Computed values

MVS predicts that a two-dimensional crystal of Nb2CSSe has an average DOS within approximately ±0.4 eV of the Fermi level of 0.268 states/eV per atom.
PBEsol gives Ga substituting for Pt in Pt3Cu5 (space group R-3m) (1 in 12) an average DOS within approximately ±0.4 eV of the Fermi level of 0.467 states/eV per atom.
TM gives BiV5Zr6C2 (space group R3m) (dopants far apart) an average DOS within approximately ±0.4 eV of the Fermi level of 1.192 states/eV per atom.
r2SCAN+rVV10 gives vanadium replacing Hf (site 1 of 2) in WTa2HfC4 (space group R3m) (25% V doping) an average DOS within approximately ±0.4 eV of the Fermi level of 0.328 states/eV per atom.
HSE06 gives ordered Na0.625Li0.375 (space group Im-3m) an average DOS within approximately ±0.4 eV of the Fermi level of 0.390 states/eV per atom and a ΔH_mix from the Im-3m end members Na and Li of 47.89 meV per atom.
TM gives Al4Ga12AsN13P2 (space group P3m1) (pair arrangement: intermediate) an average DOS within approximately ±0.4 eV of the Fermi level of 0.039 states/eV per atom.
PBEsol gives Pb replacing Ag (Pb_Ag) in Ag4LaMg8 (space group I4/mmm) (25% Pb doping) an average DOS within approximately ±0.4 eV of the Fermi level of 0.427 states/eV per atom.
HSE06 predicts that Cu replacing Pd (Cu_Pd) (13-fold site) in Pd3B (space group Pnma) (on 1 of 24 sublattice sites) has an average DOS within approximately ±0.4 eV of the Fermi level of 0.282 states/eV per atom.
PBEsol predicts that AuLa5 (space group P4/mmm) has an average DOS within approximately ±0.4 eV of the Fermi level of 1.332 states/eV per atom.
HISS predicts that a neutral Mo-on-W antisite (Mo_W) (8-fold site) in Mo2W3Ta2 (space group C2/m) (28-atom simulation cell) has an average DOS within approximately ±0.4 eV of the Fermi level of 0.420 states/eV per atom.
r2SCAN predicts that a neutral N interstitial in LaPt4Zn (space group F-43m) (24-atom cell) has an average DOS within approximately ±0.4 eV of the Fermi level of 0.405 states/eV per atom.
mBEEF gives a neutral O vacancy (V_O) (site 3 of 3) in Ag2P2O7 (space group C2/m) (33-atom simulation cell) an average DOS within approximately ±0.4 eV of the Fermi level of 0.300 states/eV per atom.